Computed values

CH₃CH(CH₃)OH(a) → CH₃C(CH₃)OH(a) + H(a) on the Mo(110) surface with a preadsorbed oxygen density of 10.7 atoms/nm², 1.12 nm² cell | RPBE//rev-vdW-DF2 (remark: the layer has a lower arrangement that the search missed; any barrier to entering the layer is left out) | transition-state energy relative to the gas-phase reactant 1.48 eV